{"formula": "AlN with dual cation substitution by Ca (4.17%) and Ti (4.17%) in the layered-hexagonal (h-BN-type) phase, layers held planar", "case": "stress-free, one quasi-random Al44Ca2Ti2N48 cell", "xc": "DFT-r2SCAN", "remark": "not checked against measurements", "energy referenced to the wurtzite polymorph [meV per formula unit]": 205.4}
{"formula": "a bilayer of MoSSe (S-Mo-Se from the bottom) on MoSSe (Se-Mo-S from the bottom) sliding from AbA BaB to AbA CbC stacking", "case": "sites lettered from the bottom, anions in capitals", "xc": "DFT (LDA)", "remark": "not checked against measurements; the LDA lacks long-range dispersion", "interlayer Eb (AbA BaB) [meV Å⁻²]": 12.97}
{"formula": "low-density amorphous InGaZnO4 (5.53 g/cm³)", "case": "Zn atom (bonded to 4 O; 2.44 Å from the defect) at an O vacancy holding one H (charge +1; as H on metal; the missing O was bonded to 1 Ga and 2 Zn; nearest metals Ga at 1.7 Å, Zn at 1.8 Å, Zn at 2.4 Å, Zn at 3.3 Å and Zn at 3.4 Å)", "xc": "LAK on r2SCAN geometries", "remark": "such values missed their lab check; a learned potential made the glass", "⁶⁷Zn C_Q [MHz]": 27.8}
{"formula": "SiMe3(NMe2) adsorbed on hydroxylated β-Ga2O3(010), with 5.8 terminal OH and 5.8 bridging OH per nm²", "case": "coverage 0.73 per nm², intact", "xc": "HSE06-D3//r2SCAN+rVV10", "remark": "not checked against measurements", "energy of adsorption, negative when adsorption is favorable [eV]": -0.97}
{"formula": "amorphous indium gallium zinc oxide with an atomic ratio of In:Ga:Zn = 3:1:2", "case": "O atom (bonded to 2 In and 1 Ga; 2.73 Å from the defect) at interstitial H (charge -1; as H on metal; nearest metals Zn at 1.7 Å, Ga at 1.8 Å, In at 2.6 Å, Ga at 3.2 Å and Zn at 3.2 Å)", "xc": "LAK on r2SCAN geometries", "remark": "such values missed their lab check; a learned potential made the glass; usually not the lowest form at this charge", "¹⁷O quadrupolar coupling constant C_Q [MHz]": 3.01}
{"formula": "ZrO2", "sg": "Pca21", "case": "P on Zr's site", "xc": "DFT-r2SCAN", "distance between P and its nearest neighbor O in the +1 charge state [angstrom]": 1.54, "P displacement from the ideal lattice site, charge state +1 [angstrom]": 0.77, "distance between P and its nearest neighbor O in the -1 charge state [angstrom]": 1.64, "P displacement from the ideal lattice site, charge state -1 [angstrom]": 0.59}
{"formula": "interstitial O2 molecule in amorphous In-Ga-Zn oxide (In:Ga:Zn = 1:1:4)", "case": "at a site beside a void where it rests at charge 0 as a triplet O2 molecule, with O bonded to no metal, and O bonded to Zn at 2.30 Å, Fermi level at the conduction band minimum, against O2 gas", "xc": "HSE06 (relaxed in HSE06)", "remark": "a learned potential made the glass; not checked against measurements, and a related check on crystals missed; without dispersion; one site in one model", "formation energy at charge -1 [eV]": 0.47}
{"formula": "alpha-quartz SiO2", "sg": "P3_221, trigonal", "case": "C on the Si site (C_Si), charge +1, spin 1/2, about C1 symmetry, nucleus: C with 3 O at 1.27 to 1.28 Å, part of the defect, 2.48 Å from the atom with the most spin", "xc": "DFT-HSE06", "smallest-magnitude principal value of the ¹³C hyperfine tensor [MHz]": -0.85, "A(¹³C) principal value (second largest in magnitude) [MHz]": -1.06, "largest-magnitude principal value of the ¹³C hyperfine tensor [MHz]": 2.19, "core spin-polarisation contribution to the ¹³C Fermi contact term [MHz]": -0.01}
{"formula": "SiC", "sg": "P63mc", "case": "stacking fault (5,2) on (0001), 4H polytype, Zhdanov numbers counted towards the Si face, repeated every 48 Å", "xc": "TASK on r2SCAN geometries", "remark": "not checked against measurements", "calculated BGN [eV]": 0.623, "VBM shift relative to the perfect crystal [eV]": 0.032, "conduction-band-edge shift with respect to the defect-free crystal, ΔE_CBM [eV]": -0.592}
{"formula": "FeSi-type CoSi", "case": "Ga on the Si site (Ga_Si)", "xc": "DFT-PBEsol", "remark": "not checked against measurements", "lowest principal value of the force dipole tensor (positive when it dilates the crystal) [eV]": 3.5, "middle principal value of the elastic dipole tensor Pij (positive = expands the crystal) [eV]": 3.5, "elastic dipole tensor, max. principal value (> 0 for expansion) [eV]": 5.9}
{"formula": "SiMe3Cl adsorbed on bare cubic TaN(100), distorted", "case": "coverage 0.65 per nm², intact", "xc": "r2SCAN+rVV10", "remark": "this method missed its lab check; the thin slab distorts; the surface is metastable, as it has a lower form; at best metastable, as a reacted form is lower in r2SCAN+rVV10", "energy of adsorption, negative when adsorption is favorable [eV]": -0.83}
{"formula": "pristine W(110)", "case": "C atom (bonded to H, 2 C and Ru; one of 3 alike) of intact adsorbed (2,4-dimethylpentadienyl)(ethylcyclopentadienyl)ruthenium, coverage 0.88 per nm²", "xc": "RPBE ΔSCF on r2SCAN+rVV10 geometries", "remark": "its lab check passed, but had no case like this; partly dissociated, with a bond stretched by over 18%", "C 1s XPS peak position on a Fermi-referenced binding-energy scale calibrated with one measured line [eV]": 284.65}
{"formula": "5-layer WS2 slab with the stacking sequence AbA-BcB-CaC-AbA-BcB", "case": "sites lettered from the bottom, anions in capitals", "xc": "r2SCAN+rVV10", "remark": "not checked against measurements", "per-interface interlayer cohesive energy [meV Å⁻²]": 22.32}
{"formula": "gas-phase dissociative electron attachment e⁻ + ZrCl2(NEt2) → ZrCl2⁻ + NEt2", "xc": "ωB97M-V//ωB97X-D3(BJ)", "remark": "not checked against measurements", "minimum energy thermochemically required for the reaction at 0 K [eV]": 2.52}
{"formula": "S at the fcc Ag Σ5 (310)[001] symmetric tilt GB", "case": "one solute atom per 1.07 nm²", "xc": "DFT-r2SCAN", "remark": "not checked against measurements", "FS segregation energy with the solute staying at the site exposed by cleavage, substitutional site in bulk Ag as zero (negative = bound) [eV]": -1.41}
{"formula": "the reaction MoI4* + SiI3* → MoI3* + SiI4* on Si-terminated Mo3Si(110)", "xc": "r2SCAN+rVV10//rev-vdW-DF2", "remark": "the same calculation in rev-vdW-DF2 missed its lab check; close to its periodic image, so may depend on the cell's size", "activation energy relative to the separately adsorbed reactants [eV]": 0.87}